First-principles data

Within r²SCAN+rVV10, quasi-harmonic to first order, SbTe (space group P-3m1, #164) is found to have a r2SCAN average linear TEC in the range 300–1000 K of 15.1 10⁻⁶/K, a r2SCAN thermal pressure coefficient at 300 K of 1.33 MPa/K, a thermodynamic Gruneisen parameter γth at T = 300 K from the r2SCAN meta-GGA of 1.06 and a mean linear thermal expansivity at 300 K calculated with r2SCAN including London dispersion of 15.15 10⁻⁶/K.
Within r²SCAN+rVV10, quasi-harmonic to first order, MgCd3S4 (space group P-43m) is found to have a r2SCAN average linear TEC in the range 300–1000 K of 4.5 10⁻⁶/K, a r2SCAN thermal pressure coefficient at 300 K of 0.70 MPa/K, a thermodynamic Gruneisen parameter γth at T = 300 K from the r2SCAN meta-GGA of 0.45 and a mean linear thermal expansion coefficient at 300 K from r2SCAN of 3.8 10⁻⁶/K.